Calculated properties

Formula  Case  Method  Remark  Result
amorphous ternary oxide containing gallium and zinc in a mole ratio of 1 to 1  Ga atom (bonded to 4 O at 1.82 to 1.88 Å) (the highest in coupling of 3 such), defect-free, quenched sample 4  HSE06 on r2SCAN geometries  such values missed their lab check; a learned potential made the glass  gallium-71 quadrupolar coupling C_Q 13.8 MHz
am-Ga2O3  Ga atom (bonded to 4 O and 1 H; to 4 O without the defect; 1.89 Å from the defect) at interstitial H (charge -1; as H on metal; nearest metals Ga at 1.7 Å, Ga at 1.9 Å, Ga at 2.8 Å, Ga at 3.2 Å and Ga at 3.3 Å)  HSE06 on r2SCAN geometries  such values missed their lab check; a learned potential made the glass; usually not the lowest form at this charge  gallium-71 quadrupolar coupling C_Q 11.6 MHz
amorphous Ga-Zn oxide (Ga:Zn = 2:1)  Ga atom (bonded to 4 O; 3.22 Å from the defect) at interstitial H (charge +1; as a hydroxyl; nearest metals Ga at 2.4 Å, Ga at 2.6 Å, Zn at 2.6 Å, Ga at 2.6 Å and Zn at 3.2 Å)  DFT-r2SCAN  such values missed their lab check; a learned potential made the glass  gallium-71 quadrupolar coupling C_Q -12.8 MHz; asymmetry parameter η of the electric field gradient tensor 0.68
amorphous ternary oxide containing gallium and zinc in a mole ratio of 5 to 1  Ga atom (bonded to 5 O; to 4 O without the defect; 2.81 Å from the defect) at interstitial H (charge +1; as a hydroxyl; nearest metals Ga at 2.3 Å, Ga at 2.8 Å, Ga at 2.9 Å, Zn at 2.9 Å and Ga at 3.1 Å)  HSE06 on r2SCAN geometries  such values missed their lab check; a learned potential made the glass  gallium-71 quadrupolar coupling C_Q -35.3 MHz
amorphous In-Ga oxide (In:Ga = 1:1)  Ga atom (bonded to 4 O; 2.84 Å from the defect) at an O vacancy (charge +2; the missing O was bonded to 1 In and 2 Ga; nearest metals Ga at 2.2 Å, Ga at 2.3 Å, In at 2.5 Å, Ga at 2.8 Å and Ga at 3.6 Å)  HSE06 on r2SCAN geometries  such values missed their lab check; a learned potential made the glass  gallium-71 quadrupolar coupling C_Q 8.3 MHz
In-Ga-Zn oxide (amorphous, 3:2:1 metal atomic ratio)  Ga atom (bonded to 5 O; 2.84 Å from the defect) at interstitial H (charge -1; as H on metal; nearest metals Ga at 1.7 Å, Ga at 1.9 Å, Ga at 2.8 Å, Ga at 2.9 Å and In at 3.3 Å)  HSE06 on r2SCAN geometries  such values missed their lab check; a learned potential made the glass; usually not the lowest form at this charge  gallium-71 quadrupolar coupling C_Q 14.1 MHz
amorphous In-Ga-Zn oxide (In:Ga:Zn = 1:3:2)  Ga atom (bonded to 4 O; 3.35 Å from the defect) (the lower in coupling of 2 such) at interstitial H (charge -1; as H on metal; nearest metals Ga at 1.8 Å, In at 1.9 Å, Ga at 3.1 Å, Ga at 3.3 Å and Ga at 3.3 Å)  DFT-r2SCAN  such values missed their lab check; a learned potential made the glass; usually not the lowest form at this charge; includes a lasting rearrangement of the glass  gallium-71 quadrupolar coupling C_Q -15.8 MHz; asymmetry parameter η of the electric field gradient tensor 0.47
amorphous ternary oxide containing indium and gallium in a mole ratio of 1 to 2  Ga atom (bonded to 4 O; 3.15 Å from the defect) at an O vacancy holding two H (charge +2; as one H on metal and a hydroxyl; the missing O was bonded to 3 Ga; nearest metals Ga at 1.8 Å, Ga at 2.3 Å, Ga at 2.7 Å, Ga at 3.0 Å and Ga at 3.0 Å)  DFT-r2SCAN  such values missed their lab check; a learned potential made the glass  gallium-71 quadrupolar coupling C_Q -20.9 MHz; asymmetry parameter η of the electric field gradient tensor 0.35
amorphous In-Ga oxide (In:Ga = 2:1)  Ga atom (bonded to 5 O; 3.53 Å from the defect) at an O vacancy (charge 0; the missing O was bonded to 2 In and 1 Ga; nearest metals In at 1.7 Å, Ga at 1.9 Å, In at 2.4 Å, In at 3.4 Å and In at 3.4 Å)  LAK on r2SCAN geometries  such values missed their lab check; a learned potential made the glass; it may ionize in a larger cell  gallium-71 quadrupolar coupling C_Q 14.5 MHz
amorphous In-Ga-Zn oxide (In:Ga:Zn = 1:2:1)  Ga atom (bonded to 4 O; 3.89 Å from the defect) at interstitial H (charge -1; as H on metal; nearest metals Ga at 1.6 Å, Zn at 2.1 Å, In at 2.8 Å, Zn at 3.0 Å and Zn at 3.2 Å)  DFT-r2SCAN  such values missed their lab check; a learned potential made the glass; usually not the lowest form at this charge  gallium-71 quadrupolar coupling C_Q -19.4 MHz; asymmetry parameter η of the electric field gradient tensor 0.52
In-Ga-Zn oxide (amorphous, 2:1:3 metal atomic ratio)  Ga atom (bonded to 4 O; 3.99 Å from the defect) at an O vacancy (charge +2; the missing O was bonded to 3 In and 1 Zn; nearest metals Zn at 2.1 Å, In at 2.2 Å, In at 2.4 Å, In at 2.6 Å and In at 3.5 Å)  HSE06 on r2SCAN geometries  such values missed their lab check; a learned potential made the glass; includes a lasting rearrangement of the glass  gallium-71 quadrupolar coupling C_Q 28.2 MHz
amorphous ternary oxide containing indium and gallium in a mole ratio of 1 to 5  Ga atom (bonded to 4 O at 1.81 to 1.87 Å) (the higher in coupling of 2 such), defect-free, quenched sample 6  DFT-r2SCAN  such values missed their lab check; a learned potential made the glass  gallium-71 quadrupolar coupling C_Q -14.5 MHz; asymmetry parameter η of the electric field gradient tensor 0.57
amorphous ternary oxide containing gallium and zinc in a mole ratio of 1 to 5  Ga atom (bonded to 4 O; 3.18 Å from the defect) at an O vacancy holding one H (charge +1; as H on metal; the missing O was bonded to 1 Ga and 3 Zn; nearest metals Ga at 1.8 Å, Zn at 2.1 Å, Zn at 2.6 Å, Zn at 2.8 Å and Ga at 3.2 Å)  DFT-r2SCAN  such values missed their lab check; a learned potential made the glass  gallium-71 quadrupolar coupling C_Q 19.0 MHz; asymmetry parameter η of the electric field gradient tensor 0.71
In-Ga-Zn oxide (amorphous, 3:1:1 metal atomic ratio)  Ga atom (bonded to 5 O; to 6 O without the defect; 2.24 Å from the defect) at an O vacancy holding two H (charge +2; as one H on metal and a hydroxyl; the missing O was bonded to 1 In and 2 Ga; nearest metals Ga at 1.9 Å, Ga at 2.2 Å, In at 2.8 Å, In at 3.4 Å and In at 3.5 Å)  DFT-r2SCAN  such values missed their lab check; a learned potential made the glass  gallium-71 quadrupolar coupling C_Q 21.6 MHz; asymmetry parameter η of the electric field gradient tensor 0.64
In-Ga-Zn oxide (amorphous, 1:3:6 metal atomic ratio)  Ga atom (bonded to 5 O; to 4 O without the defect; 2.96 Å from the defect) at interstitial H (charge -1; as a hydroxyl; nearest metals Zn at 2.4 Å, Zn at 2.4 Å, Ga at 2.6 Å, In at 2.7 Å and Ga at 3.0 Å)  LAK on r2SCAN geometries  such values missed their lab check; a learned potential made the glass; metals trap two of the electrons, and in HSE06 such forms are almost never as stable as charge +1; includes a lasting rearrangement of the glass  gallium-71 quadrupolar coupling C_Q -20.9 MHz
amorphous In-Ga-Zn oxide (In:Ga:Zn = 2:3:1)  Ga atom (bonded to 5 O at 1.85 to 2.02 Å), defect-free, quenched sample 8  DFT-r2SCAN  such values missed their lab check; a learned potential made the glass  gallium-71 quadrupolar coupling C_Q -13.4 MHz; asymmetry parameter η of the electric field gradient tensor 0.79